Ni2Si (space group Pnma), substitutional Pt on the Si site (Pt_Si) | RPBE on r2SCAN geometries (remark: not checked against measurements) | defect formation energy of dissolved Pt, chemical potentials fixed by bulk Pt and bulk Si 1.64 eV
Ta2C (space group P-3m1), Na interstitial defect (Na_i) | RPBE on r2SCAN geometries (remark: not checked against measurements) | dissolution energy of Na, referenced to bulk Na 8.51 eV
CoSi2 (space group Fm-3m), Ir on Si's site, rich limits set by the pure elements or spontaneous vacancies, ignoring other compounds | DFT (r2SCAN) (remark: not checked against measurements) | Ir impurity formation energy in the Co-rich limit, referenced to bulk Ir 0.12 eV | Ir impurity formation energy in the Si-rich limit, referenced to bulk Ir 0.74 eV
RuTi (space group Pm-3m), Be on Ti's site | RPBE on r2SCAN geometries (remark: not checked against measurements; may not be converged with the cell's size) | defect formation energy of dissolved Be, chemical potentials fixed by bulk Be and bulk Ti 0.88 eV
NbN (space group P-6m2), Cl trapped at a vacancy of Nb, Cl next to 6 N and 8 Nb, including the vacancy's formation, Cl taken from HCl with release of H2, removed Nb referred to the pure element | DFT (r2SCAN) (remark: not checked against measurements) | E_sol (no ZPE) 7.83 eV | solution energy E_sol including zero-point energy 7.83 eV
additional Ni atom in BPSG containing three B and two P atoms for every 14 Si atoms, charge -1, Fermi level at mid-gap, mean over cells' lowest sites | r2SCAN+rVV10 on r2SCAN geometries (remark: not checked against measurements; the glass is a bond-switching model) | E_sol (ref. bulk Ni) 3.56 eV | solution energy relative to a free Ni atom -1.28 eV
amorphous-phase LaAlO3, one He atom, at one cell's lowest site, centred 2.38 Å from the nearest atom of the undisturbed glass, closest contact He to O 2.55 Å | r2SCAN+rVV10 (remark: not checked against measurements; a learned potential made the glass) | solution energy E_sol (gas-phase reference, negative = bound) 0.17 eV | zero-point vibrational energy (ZPVE) correction to the solution energy 0.04 eV
Mo3Si (space group Pm-3n), substitutional Sn on the Mo site (Sn_Mo) | RPBE on r2SCAN geometries (remark: not checked against measurements) | defect formation energy of dissolved Sn, chemical potentials fixed by bulk Sn and bulk Mo 3.22 eV
Al1 N2 Ti1 (space group I41/amd), substitutional Bi impurity at the Al site, ordered alloy | PBEsol on r2SCAN geometries (remark: not checked against measurements) | defect formation energy of dissolved Bi, chemical potentials fixed by bulk Bi and bulk Al 8.56 eV
zirconium interstitial in amorphous TaB2, relaxed from the largest voids, mean over sites | PBEsol on r2SCAN geometries (remark: not checked against measurements; a learned potential made the glass) | E_sol (ref. bulk Zr) -0.85 eV
NiSi (space group Pnma), Sc on Si's site, rich limits set by the pure elements or spontaneous vacancies, ignoring other compounds | optB86b-vdW on r2SCAN geometries (remark: not checked against measurements) | Sc impurity formation energy in the Ni-rich limit, referenced to bulk Sc -0.94 eV | Sc impurity formation energy in the Si-rich limit, referenced to bulk Sc 0.05 eV
ZrSi2 (space group Cmcm), substitutional Os on the Si site (Os_Si), the lowest of the inequivalent sites | DFT (r2SCAN) (remark: not checked against measurements) | defect formation energy of dissolved Os, chemical potentials fixed by bulk Os and bulk Si 1.27 eV
ZrN (space group Fm-3m), B trapped at a vacancy of N, B next to 6 Zr, including the vacancy's formation, B taken from α-rhombohedral B, removed N referred to the pure element | PBEsol on rescaled r2SCAN geometries (remark: not checked against measurements) | E_sol (no ZPE) 2.60 eV
HfC (space group Fm-3m), substitutional Ge on the Hf site (Ge_Hf) | DFT (r2SCAN) (remark: not checked against measurements) | defect formation energy of dissolved Ge, chemical potentials fixed by bulk Ge and bulk Hf 6.91 eV
manganese interstitial in amorphous HfO2, charge +2, Fermi level at mid-gap, mean over cells' lowest sites | HSE06 on r2SCAN geometries (remark: not checked against measurements; a learned potential made the glass; the glass settled further in some cells) | solution energy relative to a free Mn atom -3.92 eV
molybdenum interstitial in amorphous Ge2As3Se5, charge +2, Fermi level at mid-gap, mean over cells' lowest sites | DD-PBE0 on r2SCAN geometries (remark: not checked against measurements; a learned potential made the glass; the guest binds to a flaw of the glass in some cells) | solution energy relative to a free Mo atom -4.28 eV